First-principles data

RPBE ΔSCF on r2SCAN+rVV10 geometries run on adsorbate-free Co (0001) facet, surface Co atom (bonded to 9 Co, and to S of the adsorbate; 0.1 Å above the adsorbate-free surface's top heavy atom; one of 3 alike) beside reacted COS (split into CO (on Co) and S (on Co)), adsorbed at a surface density of 1.19 × 10¹⁴ per cm² (remark: its lab check passed, but had no case like this; other products may be lower; about the mean of a spin-split line) finished: Co 2p3/2 chemical shift referenced to the substrate's own Co 2p3/2 line = -0.09 eV